Calculated properties

According to HSE06 hybrid DFT, Sb substituting for P (site 1 of 2) in NaYP2O7 in P21 (1 in 8) has a lattice constant a of 7.147 Å, a lattice constant b of 5.478 Å, a lattice constant c of 8.794 Å, a mean distance from the doped site to its 4 nearest neighbours of 1.858 Å and a change in volume per atom of 3.177 %.
At the HSE06 hybrid DFT level, the (101) AgCu$_2$Al$_2$ surface in P4/mbm, tetragonal (slab thickness = 10.3 Å) (remark: doubtful: it includes the strain energy of another functional's geometry) shows a surface energy of 1.1 J/m2.
According to r2SCAN meta-GGA, neutral $\mathrm{Vac_{Hf}}$ in HfGaAl$_2$ in I4/mmm, tetragonal (supercell of 36 atoms) has a mean outward shift of the defect site's first shell of neighbours of -0.056 Å and a largest shift of a host atom of 0.206 Å.
At the mBEEF level, neutral $\mathrm{Vac_{O}}$ (site 2 of 4) in ZnTiNb$_2$O$_8$ in P2, monoclinic (supercell of 24 atoms) shows a net spin moment of the cell of 2 μB and a largest spin moment on one atom of 0.719 μB.
At the MACE-MPA-0 (machine-learned potential) level, BaCaAsP in P3m1 shows a bulk modulus of 40 GPa.
According to SevenNet-l3i5 (machine-learned potential), neutral $\mathrm{Al_{In}}$ in MgInAl in P4/nmm, tetragonal (pure-element reservoirs, 54-atom supercell) has a formation energy of 0.2 eV.
According to DFT (PBEsol), LaAgAl4Ge2 in R-3m has a bulk modulus of 82 GPa.
According to optB86b-vdW, the (101) Ti$_4$GeSi surface in P4/mcc, tetragonal (slab thickness = 9.6 Å) (remark: doubtful: it includes the strain energy of another functional's geometry) has a surface energy of 2.2 J/m2.
According to MS-B86bl, $\mathrm{I_{Se}}$ (site 1 of 3) in Rb$_2$Sb$_2$SSe$_3$ in P1, triclinic (1 of 12 replaced) has a net spin moment of the cell of 1.003 μB and a largest spin moment on one atom of 0.292 μB.
At the r2SCAN meta-GGA level, $\mathrm{Mo_{Fe}}$ in Fe$_2$CoPtNi$_8$ in P2/m, monoclinic (1 of 4 replaced) shows a density of states within about 0.4 eV of the Fermi level of 0.890 states/eV per atom, a spin polarisation near the Fermi level of -45.87 %, a net spin moment of the cell of 21.96 μB and a largest spin moment on one atom of 3.143 μB.
According to HSE06 hybrid DFT, Zr$_6$In$_4$AlGa in I4/mmm, tetragonal has a formation energy of -0.5 eV/atom.
At the rVV10 level, $\mathrm{P_{S}}$ (next to 2 Mo and 1 W) in W$_2$TiMoS$_8$ in Pmm2, orthorhombic (1 of 32 replaced) shows a substitution energy of 1.8 eV.
At the r2SCAN+D4 level, a sheet of SrCdAsI in R-3m (1 layer) shows a hole mass (harmonic mean over directions) of 0.249 m_e.
According to DFT-LDA, the (001) surface of RhCo in P2/m (6.3 Å film) has a density of states within about 0.2 eV of the Fermi level of 1.601 states/eV per atom, a spin polarisation near the Fermi level of -14.40 % and a largest spin moment on one atom of 1.768 μB.
At the r2SCAN+D3(BJ) level, $\mathrm{W_{Nb}}$ (site 2 of 2) in TaNb$_2$N$_3$ in Imm2, orthorhombic (1 of 8 replaced) shows a density of states within about 0.4 eV of the Fermi level of 0.098 states/eV per atom.
According to DFT (PBEsol), $\mathrm{P_{Si}}$ (site 4 of 4) in WSi$_4$C$_5$ in R3m, rhombohedral (1 of 16 replaced) (remark: doubtful: the cells may differ in a second way, such as a distortion that only some of them made, so their differences needn't come from the stated change) has a substitution energy of 0.4 eV.
At the PET-OMat-S+D3(BJ) (machine-learned potential) level, neutral $\mathrm{Vac_{In}}$ (site 2 of 4) in In$_4$Ga$_4$SSe$_7$ in Cm, monoclinic (pure-element reservoirs, 48-atom supercell) shows a formation energy of 2.0 eV.
At the HSE06 hybrid DFT level, the (100) surface of Co2NiAg in I4/mmm (3.6 Å film) shows a density of states within about 0.2 eV of the Fermi level of 0.151 states/eV per atom, a spin polarisation near the Fermi level of 82.82 % and a largest spin moment on one atom of 2.251 μB.
At the vdW-DF3-opt1 level, HfZr3O in Pm-3m shows a density of states within about 0.4 eV of the Fermi level of 0.843 states/eV per atom.
According to r2SCAN meta-GGA, the (001) surface of MgYPd in Pnma (12.8 Å film) has a work function of 3.1 eV.
According to r2SCAN+D3(BJ), a sheet of LaH2I in R-3m (2 layers) has an electron affinity of 3.7 eV.
According to HSE06 hybrid DFT, $\mathrm{Ge_{Sn}}$ in CdSn$_2$Te$_3$ in I4/mmm, tetragonal (1 of 10 replaced) has a density of states within about 0.4 eV of the Fermi level of 0.132 states/eV per atom.
At the HSE06 hybrid DFT level, the (110) surface of half-Heusler LuPtSb in F-43m (11.4 Å film) shows an ionization potential of 3.8 eV.
At the HSE06 hybrid DFT level, the (010) In$_4$AlP$_2$Sb$_3$ surface in Imm2, orthorhombic (slab thickness = 8.8 Å) shows a mean distance to the nearest neighbour of 2.638 Å, a distance between the film's outermost nuclei of 7.714 Å and a shortest distance between two atoms of 2.457 Å.